First-principles data

CuTcO4 (Pna21)
functional: r2SCAN+U+rVV10
average volume per atom: 15.0 Å3/atom

KCu2SiSe4 (I-42m)
functional: r2SCAN+rVV10
remark: the magnetic order is undecided
highest magnetic moment on any atom: 0.09 μB
μ0M: 0.03 T
magnitude of the spin polarization at the Fermi level: 0.00 %
lowest energy among non-FM spin configurations, referenced to FM: 2 meV per magnetic atom

LiAsTeO6 (30-32) surface (P321)
functional: r2SCAN+rVV10
depth of the conduction band minimum below the vacuum level in semilocal DFT: 6.01 eV
IE (semilocal DFT): 8.47 eV

Zr5Ga4Si (Cmcm)
functional: r2SCAN
E_f: -0.77 eV per atom